Computed values

According to ab initio molecular dynamics (r2SCAN, at a learned potential's melting point), Rh2InSi (space group #59) has a solid-phase volume V_s at the calculated T_m (AIMD) of 17.05 A^3/atom.
At the ab initio molecular dynamics (r2SCAN, at a learned potential's melting point) level, Ru2VIn (space group #225) (temperature: melting, phases: both) shows a solid-phase volume V_s at the calculated T_m (AIMD) of 15.40 A^3/atom.
According to ab initio molecular dynamics (r2SCAN, at a learned potential's melting point), TbPt3Zn2 (space group P63/mmc) has a solid-phase volume V_s at the calculated T_m (AIMD) of 17.71 A^3/atom.
At the ab initio molecular dynamics (r2SCAN, at a learned potential's melting point) level, HoCd4 (space group Imma) shows a solid-phase volume V_s at the calculated T_m (AIMD) of 23.96 A^3/atom.
According to ab initio molecular dynamics (r2SCAN, at a learned potential's melting point), LaRe2Si2 (space group #74) has a solid-phase volume V_s at the calculated T_m (AIMD) of 19.40 A^3/atom.
According to ab initio molecular dynamics (r2SCAN, at a learned potential's melting point), BaZn (space group #221) has a solid-phase volume V_s at the calculated T_m (AIMD) of 35.17 A^3/atom.
According to ab initio molecular dynamics (r2SCAN, at a learned potential's melting point), La3Pd4Ge4 (space group Immm) has a solid-phase volume V_s at the calculated T_m (AIMD) of 22.40 A^3/atom.
According to ab initio molecular dynamics (r2SCAN, at a learned potential's melting point), PrNiHg (space group #63) has a solid-phase volume V_s at the calculated T_m (AIMD) of 23.38 A^3/atom.